Crystal & Symmetry & System & Theory & Remark & top zone-centre optical mode [cm-1] \\
\hline
Ruddlesden-Popper Ba$_2$O$_4$Zr & - & pressurized to 6 GPa & r²SCAN+D3(BJ) & without LO-TO splitting & 574 \\
Ga$_2$InPd$_3$Rh$_3$Zn$_3$ & Cmm2, #35 & pressurized to 8 GPa & HSE06 & without LO-TO splitting & 255 \\